Calculated properties

O vacancy decorated with 2 F atoms close to the a-Al$_2$O$_3$/bixbyite-In$_2$O$_3$(001) interface, 0.1 Å into the amorphous Al2O3 from interface 1 | HSE (remark: one site in one model; a nearby site is lower; a lower state of another sort isn't counted; a lower structure may be missing; not checked against measurements) | binding energy (positive if bound) relative to 2 separate atoms of interstitial F 5.2 Å into the amorphous Al2O3 (Fermi level at the VBM of bixbyite In2O3) 2.17 eV